DFT results

Task: estimate the rVV10 result for Mg3NCl2I in Pm.
Answer: mean electron mass 0.29 m_e

Q: What does WC give for Sr3Se2Te in P-3m1?
A: The mean electron mass is 0.37 m_e.

Q: What does LDA give for Al6AsN5 in P31m?
A: The mean electron mass is 0.28 m_e.

Task: estimate the PBEsol result for SrBa5Se2Te4 in C2/m (remark: doubtful).
Answer: mean electron mass 0.37 m_e

Q: What does PBEsol give for AlGa2AsS3 in Cm?
A: The mean electron mass is 0.17 m_e.

Task: estimate the r2SCAN+D3(BJ) result for the sodium lithium gallium sulfide NaLiGa2S4 in I-4.
Answer: mean electron mass 0.35 m_e

Task: estimate the TASK result for SnAgBaNaTe2S2 in C2.
Answer: mean electron mass 0.68 m_e

Q: What does r²SCAN give for Rb2LuScS4 in P-3m1?
A: The mean electron mass is 0.82 m_e.

Task: estimate the r2SCAN+D4 result for the beryllium copper chloride BeCu2Cl4 in I-42m.
Answer: mean electron mass 0.38 m_e

Q: What does SCAN give for the barium aluminum selenide Ba2Al2Se5 in P-3m1?
A: The mean electron mass is 0.52 m_e.

Task: estimate the optB88-vdW result for In2HgTe2Se2 in P2.
Answer: mean electron mass 0.07 m_e

Q: What does optB88-vdW give for In2Lu2Se5S in Cm?
A: The mean electron mass is 0.13 m_e.

Q: What does OFR2 give for Au2NaCs3AsP in Pm?
A: The mean electron mass is 0.44 m_e.

Q: What does mBJ give for HgAg2GeS2Se2 in Fmm2?
A: The mean electron mass is 0.15 m_e.

Task: estimate the HSE06 result for GaAl3PAsSb2 in Amm2.
Answer: mean electron mass 0.15 m_e

Task: estimate the LAK result for the yttrium scandium indium nitride YScInN3 in P3m1.
Answer: mean electron mass 0.51 m_e

Q: What does LDA give for Ti2N2O in I4/mmm (remark: doubtful)?
A: The mean electron mass is 0.22 m_e.

Q: What does WC give for InBi2AsTa4O16 in P1 (remark: doubtful)?
A: The mean electron mass is 2.20 m_e.

Task: estimate the r²SCAN result for TlK2AsI6 in R3.
Answer: mean electron mass 0.36 m_e

Q: What does PBEsol give for Zn5CdSTe2Se3 in Cm?
A: The mean electron mass is 0.10 m_e.

Q: What does PBEsol give for Pb6SiO8 in F-43m?
A: The mean electron mass is 0.43 m_e.

Q: What does r2SCAN+SOC give for the cesium rubidium magnesium hydride Cs2RbMg3H9 in R-3m?
A: The mean electron mass is 0.40 m_e.

Q: What does rVV10 give for Ba2TlNbO6 in I4/m?
A: The mean electron mass is 0.32 m_e.

Task: estimate the LDA result for the cesium copper bismuth chloride CsCu2BiCl6 in R-3.
Answer: mean electron mass 0.64 m_e